Calculated properties

We ran DFT-r2SCAN on the barium copper arsenide Ba2Cu6As5 (No. 139) and found that its mean net atomic charge of Ba from Bader analysis is 1.33 e, its mean net atomic charge of Cu from Bader analysis is 0.21 e and its mean net atomic charge of As from Bader analysis is -0.78 e.
When the cesium uranium fluoride Cs2UF6 (No. 71) is calculated with r2SCAN+U, the magnetic moment is 0.22 Bohr magnetons per atom.
We ran DFT-r2SCAN on the calcium iron aluminum boride CaFe2Al2B (No. 123) and found that its principal component of the electric field gradient at the aluminum site is -1.01 ×10²¹ V/m², its asymmetry parameter η of the Al EFG tensor is 0.30, its magnitude of e²qQ/h at the Al site is 3.59 MHz, its highest nuclear quadrupole resonance frequency of aluminum is 1.06 MHz, its principal component of the electric field gradient at the boron site is 1.67 ×10²¹ V/m² and its asymmetry parameter η of the B EFG tensor is 0.01.
When ordered CdTe0.8S0.2 (No. 160) is calculated with r2SCAN+rVV10, the mean net atomic charge of Cd from Bader analysis is 0.67 e, the mean net atomic charge of Te from Bader analysis is -0.60 e and the mean net atomic charge of S from Bader analysis is -0.94 e.
We ran DFT-HSE06 on Sr4PdBi2Sb2 (C2/m) and found that its calculated band gap with SOC is 0.00 eV.
We ran DFT-r2SCAN on the cesium gadolinium yttrium oxide Cs2GdYO4 (No. 164) and found that its n-type DOS effective mass is 1.2 m₀, its effective DOS Nc (T = 300 K) is 3.4e+19 per cm³, its energy offset of the next same-spin conduction band is 0.03 eV, its effective mass of a hole (m*h) is 7.3 m₀, its valence-band density-of-states effective mass is 5.6 m₀ and its NV (300 K) is 3.4e+20 per cm³.
When C14H9LaN2O10 (No. 2) is calculated with r2SCAN+rVV10, the bandgap pressure coefficient αP is -89.3 meV/GPa, the calculated dE_g/d ln V is 1.74 eV, the calculated dE_g^dir/d ln V is 1.15 eV and the bulk modulus of elasticity is 19.5 GPa.
We ran DFT-r2SCAN on BaAu5Si2 (Pnma) and found that its Ba 5p electron count per atom (filled states) is 6.0, its Ba 5p-band center vs. EF (occupied states) is -13.85 eV, its Au 5d electron count per atom (filled states) is 9.7, its Au 5d-band center vs. EF (occupied states) is -4.99 eV, its Si 3p electron count per atom (filled states) is 3.2 and its Si 3p-band center vs. EF (occupied states) is -4.02 eV.